Simulation summary

BiLi5O5 in C2/m by r2SCAN => compression modulus 89 GPa
ZrNbRh6 in P63/mmc by r2SCAN => compression modulus 252 GPa
K2HgSnSe4 in I-42m by r²SCAN+rVV10 => compression modulus 26 GPa
B3Ir in P6_3/mmc by r2SCAN => compression modulus 299 GPa
Ge2MgNd2 in P4/mbm by r2SCAN => compression modulus 71 GPa
AlFe3Si2 in P4/mmm by r2SCAN => compression modulus 247 GPa
AgErMg in P-62m by r2SCAN => compression modulus 65 GPa
Ni7Si3 in C2/m by r2SCAN => compression modulus 217 GPa